Calculated properties

DFT (PBEsol) predicts that tetragonal C5 Mo1 Ti4 [I4/m] has a volume of 9.9 Å3/atom.